Simulation summary

formula & case & theory & remark & minimum F-Sr distance between adsorbate F and surface Sr [Å] \\
\hline
atomic F adsorbed on bare tetragonal SrTiO3(001), SrO-ended & coverage 0.83 per nm² & r²SCAN+rVV10 & the real surface's reconstruction is left out & 2.38 \\